First-principles data

When CrFeSi2 (P2_1, monoclinic) is calculated with r2SCAN, the enthalpy of formation is -0.2 eV per atom.